- barium calcium telluride (BaCaTe<sub>2</sub>) (#123): PBEsol lowest zone-centre optic mode frequency (negative when imaginary) 41.08 cm⁻¹
- intermetallic CdIr<sub>2</sub>Sn<sub>2</sub> (#164): OFR2 density of states within about 0.2 eV of the Fermi energy 0.400 states/eV per atom
- Ti<sub>2</sub>Pt<sub>2</sub>Ag<sub>2</sub>InAl (#115): MACE-MPA-0 (machine-learned potential) VRH shear modulus G 33.81 GPa, E<sub>Hill</sub> 93.76 GPa, C11 205.8 GPa, C12 67.33 GPa, C13 136.1 GPa, C33 161.8 GPa
- SrCaAl2Si2O8F2 (C2), -0.75% biaxial strain in the (010) plane: r2SCAN V/N 11.0 A^3/atom
- intermetallic Ti<sub>4</sub>WZn<sub>3</sub> (#123): rev-vdW-DF2 calculated bandgap energy 0.00 eV
- CoCu5Al6 (C2/m): r2SCAN ΔE<sub>f</sub> -0.27 eV/atom
- platinum palladium silicide (PtPdSi) (#129): PBEsol V/N 14.3 A^3/atom
- cesium silver rhodium fluoride (CsAg<sub>2</sub>RhF<sub>6</sub>) (#148), -0.8% uniaxial strain along [11-20]: PBEsol calculated bandgap energy 1.51 eV
- MgN6 (Fddd): r2SCAN (remark: doubtful: two programs disagree under PBEsol) average electron effective mass 2.99 m_e
- Sr<sub>4</sub>Mg<sub>4</sub>Si<sub>3</sub>Ge (#6): PBEsol V/N 24.8 A^3/atom
- tantalum copper silicide (TaCuSi<sub>2</sub>) (#129): PBEsol C33 272.1 GPa, C44 126.8 GPa, Poisson's ratio (Voigt–Reuss–Hill average) 0.250, longitudinal wave speed c<sub>L</sub> in a polycrystal 6.038 km s⁻¹, transverse wave speed c<sub>T</sub> in a polycrystalline solid 3.488 km s⁻¹, θ<sub>D</sub> from elastic constants 481.5 K
- intermetallic Ni<sub>2</sub>GaAl (#225): PBEsol+DMFT maximum dynamically screened moment of a d shell in the paramagnetic state 0.051 Bohr magnetons, largest equal-time local magnetic moment of any d shell 0.942 Bohr magnetons, mass enhancement m*/m 1.177